Computed values

At the DFT-PBEsol level, GdScO$_{3}$ crystallized in a perovskite lattice (Pnma (No. 62), zero-stress lattice, pseudocubic setting a ≤ b ≤ c, mechanically clamped single domain at 0 K) shows a min. principal dielectric constant (static) of 22.3, an intermediate principal static relative permittivity of 26.0 and a largest principal static dielectric constant of 28.4.

According to DFT (r2SCAN), an O atom (bonded to 2 In and 1 Ga; 3.27 Å from the defect) at interstitial H (charge +1; as a hydroxyl; nearest metals In at 2.7 Å, In at 2.7 Å, In at 2.9 Å, Ga at 2.9 Å and In at 3.0 Å) in amorphous InGaO_x (In/Ga = 1/1) (remark: such values missed their lab check; a learned potential made the glass) has an electric quadrupole coupling constant C_Q of the O-17 nucleus of 5.44 MHz and an asymmetry η$_{Q}$ of the quadrupole coupling tensor of 0.42.

At the B2GP-PLYP-D3(BJ)//ωB97X-D3(BJ) level, the gas-phase dissociative ionization e⁻ + HfCp(NMe2)2 → HfCp(NMe2)⁺ (rearranged) + NMe2 + 2 e⁻ (remark: not checked against measurements) shows a thermodynamic threshold (T = 0 K) of 9.44 eV.

According to HISS, a Na-on-Ga substitution in GaN (total spin moment of 2 μB in the 0 charge state and 1 μB in the -1 charge state) has a ΔQ in the one-dimensional configuration coordinate diagram (0/-1) of 1.83 amu^½ Å and a largest atom displacement on changing charge state, 0/-1 of 0.12 angstrom.

At the LAK on r²SCAN geometries level, an In atom (bonded to 6 O; 3.45 Å from the defect) at interstitial H (charge -1; as H on metal; nearest metals Zn at 1.6 Å, In at 1.9 Å, In at 2.4 Å, In at 3.1 Å and In at 3.2 Å) in amorphous InGaZnO_x (In/Ga/Zn molar ratio 4/2/3) (remark: such values missed their lab check, which had only other elements; a learned potential made the glass; usually not the lowest form at this charge; includes a lasting rearrangement of the glass) shows a ¹¹⁵In C_Q of -125 MHz.

According to HSE06 on r²SCAN+rVV10 geometries, a free-standing (110) film of 8 cation layers cut from polar orthorhombic (Pca21) Hf0.5Zr0.5O2 (polar axis c, Hf and Zr in alternate planes, at -1.5% biaxial strain, bare) (remark: not checked against measurements; the k-mesh can miss a band edge) has a VBM depth below the mean vacuum level of the two faces of 6.35 eV, an E$_{vac}$ − E$_{CBM}$ averaged over both faces of 1.36 eV and a computed band gap (counting any surface states) of 4.99 eV.

At the transition-state theory on r²SCAN+rVV10 level, the reaction [C5H7O2]* + MoF6 → F* + [C5H7O2]MoF5* at a full inhibitor layer of acetylacetone (enol) (bound by Hacac → C5H7O2* + ½ H2; 3.4 per nm²) on clean TiN (100) facet (1.78 nm² slab cell, gas phase at 10 Pa) (remark: not checked against measurements; each molecule is taken to wait as the bound ion; from a constrained structure, not a true saddle; its electronic state is in doubt; the adsorbed precursor is ionized, so this holds only at about one per cell; with estimated vibrations) shows a log10 of the frequency factor for reaction of the adsorbed molecule in s⁻¹ at 400 °C of 11.8 and a common logarithm of the forward reaction rate coefficient (per second, from the adsorbed state) at 400 °C of -9.8.

At the r²SCAN + T-matrix and Boltzmann transport level, a Nb-on-Hf substitution in monoclinic HfO$_{2}$ (defects of charge +1 at 1×10²⁰ cm⁻³, no scattering by free electrons or holes, mean over crystal directions) (remark: this method missed its lab check on dopants that give free carriers; the host's anharmonic force constants fit less well than usual) shows a lattice thermal conductivity κ$_{L}$ at 300 K in the mass-only approximation for defect scattering of 12.6 W/m-K.

According to DFT-PBEsol, wurtzite-type Zn$_{0.67}$Mg$_{0.33}$O containing Al at 12.5% of cation sites and charge-balancing cation vacancies at 6.25% of cation sites (zero stress, one Zn$_{23}$Mg$_{16}$Al$_{6}$O$_{48}$ special quasirandom structure (SQS)) (remark: not checked against measurements) has a piezoelectrically stiffened longitudinal sound velocity along the c axis of 6.51 km/s.

According to optB88-vdW//rev-vdW-DF2, *CHC + *O → *C2 + *OH on Mo(321) (remark: the same calculation in rev-vdW-DF2 missed its lab check) has an activation energy relative to the separately adsorbed reactants of 1.58 eV.

According to DFT-PBEsol, ZrO$_{2}$ in the polar orthorhombic Pca2_1 structure doped with Si at 6.25% of cation sites and containing uncompensated O vacancies at 3.12% of O sites (zero stress, one Zr$_{30}$Si$_{2}$O$_{62}$ special quasirandom structure (SQS)) (remark: not checked against measurements) has a polycrystalline bulk modulus in the Hill approximation of 195 GPa and a shear modulus (Voigt–Reuss–Hill average) of 84 GPa.

At the ωB97M(2)//PBE0-D3(BJ) level, the gas-phase reaction Nb(OiPr)5 → Nb(OH)(OiPr)4 + propene (remark: not checked against measurements) shows a one-step enthalpy of the transition state relative to the reactants at 298 K of 223.0 kJ/mol.

At the r²SCAN on HSE06 geometries level, Al on Zn's site next to a vacancy of Zn in wurtzite ZnO in P63mc (charge +1, spin 1, about Cs symmetry, nucleus: O with 4 Zn at 1.95 to 1.98 Å, 3.03 Å from the atom with the most spin, mean of 2 alike) shows a ¹⁷O quadrupolar coupling constant C$_{Q}$ of -0.68 MHz and a spin-up minus spin-down electron count in the atom's Voronoi cell of 0.041 electrons.

According to rev-vdW-DF2, NiAl(110) slab with Al/Ni termination and a PF$_{3}$ adsorbate layer (cell cross-section 0.94 nm^2) (remark: the surface itself rearranges; a forced packing, past saturation) has a surface work function at 6.4 adsorbates/nm² of 5.34 eV and a mean Bader charge per adsorbate at 6.4 per nm² of -0.12 e.

At the r²SCAN+rVV10 level, HfO$_{2}$:Al (Pca2₁, Al on 12.5% of cation sites, 3.12% of O sites vacant for charge balance), dopants filling adjacent (010) cation planes in turn (stress-free Hf$_{28}$Al$_{4}$O$_{62}$ supercell, uniform ferroelectric switching through the tetragonal phase) (remark: not checked against measurements; the tetragonal structure is distorted) shows a ΔE$_{sw}$ (switching barrier) of 77.3 meV per formula unit, an energy of the switched state referenced to the as-built state, dopants staying on the same sites of 52.9 meV per formula unit and a half of the polarisation reversal 2P_s along the c-axis of 42.1 μC/cm2.

According to RPBE on rescaled r²SCAN geometries, F in an interstitial position in hexagonal Ru in P6$_{3}$/mmc (most favorable site, F 4-fold coordinated to Ru, μ_F referenced to HF consumed and H$_{2}$ formed) (remark: not checked against measurements) has an E$_{sol}$ (no ZPE) of 6.30 eV and an energy of dissolution (r2SCAN ZPVE included) of 6.29 eV.